At the r2SCAN meta-GGA level, Zr3S4 in Cmmm shows a formation enthalpy of -1.81 eV atom⁻¹. According to r2SCAN meta-GGA, NiPrB in P4/nmm, No. 129 (remark: 4f moments left out) has a magnetic moment per atom of 0.00 Bohr magnetons per atom. At the r2SCAN meta-GGA level, Nb₅In₄CuO₂₀ in P-1, No. 2 (remark: the magnetic order is undecided) shows a site magnetic moment (max.) of 0.05 μ_B and a magnetisation μ0M of 0.00 T. According to r2SCAN meta-GGA, LiCo2O4 in P2/m has a magnetic moment per atom of 0.00 Bohr magnetons per atom. At the r2SCAN meta-GGA level, a (11-22) slab of AlB2-type MnB₂ in P6/mmm, No. 191 shows a surface formation energy of 1.90 J/m². At the r2SCAN meta-GGA level, Na3VO4 in Pnma shows a formation enthalpy of -2.36 eV atom⁻¹. Experimentally, Na3VO4 (phase not stated) has a formation enthalpy of -420 kcal/mol (298 K). At the r2SCAN meta-GGA level, a (21-1) slab of ScY₇O₁₂ in C2/c, No. 15 shows a valence band maximum below the vacuum level of 5.73 eV. At the r²SCAN+U+rVV10 level, In₂Zn₂Se₅ in P3m1, No. 156 shows a volumetric mass density of 5.55 g/cm3, an energy relative to competing phases of 69 meV/atom and a N(EF) of 0.00 per eV per atom. According to r2SCAN meta-GGA, BeGaAlO4 in Imma has a magnetic moment per atom of 0.00 Bohr magnetons per atom. According to r2SCAN meta-GGA, RhCuAl2 in P4/mmm has a formation enthalpy of -0.70 eV atom⁻¹. According to r²SCAN+rVV10, TlCd3TiTa3O14 in R-3m has a magnetic moment per atom of 0.00 Bohr magnetons per atom. According to r2SCAN meta-GGA, Mn2Pt5Cd3 in P4/mmm has a volume per atom of 16.1 A^3/atom. At the r²SCAN+rVV10 level, YAgCs₂Cl₆ in Fm-3m, No. 225 shows a shear modulus of elasticity of 12 GPa and a Young's modulus of 32 GPa. At the r2SCAN meta-GGA level, Ir₁₃O₂₈ in P2/m, No. 10 shows a volume per atom of 10.7 A^3/atom. According to r2SCAN meta-GGA, Th₂SiC in P6₃/mmc, No. 194 has a magnetic moment per atom of 0.00 Bohr magnetons per atom. According to r2SCAN meta-GGA, Th3Zr3CN5 in Cm has a bulk modulus of 205 GPa.